Task: estimate the r2SCAN meta-GGA result for Au<sub>8</sub>Pd [I4/mmm].
Answer: elastic constant C<sub>11</sub> 206 GPa, elastic constant C<sub>12</sub> 128 GPa, elastic constant C<sub>13</sub> 145 GPa, elastic constant C<sub>33</sub> 178 GPa, elastic constant C<sub>44</sub> 34.1 GPa and elastic constant C<sub>66</sub> 13.5 GPa

Q: What does r2SCAN meta-GGA give for Nb<sub>6</sub>Ta<sub>2</sub>W [P-1]?
A: The elastic constant C<sub>44</sub> is 43.5 GPa, the elastic constant C<sub>55</sub> is 54.7 GPa, the elastic constant C<sub>66</sub> is 54.8 GPa, the elastic constant C<sub>14</sub> is -1.2 GPa, the elastic constant C<sub>15</sub> is 1.7 GPa and the elastic constant C<sub>16</sub> is -0.9 GPa.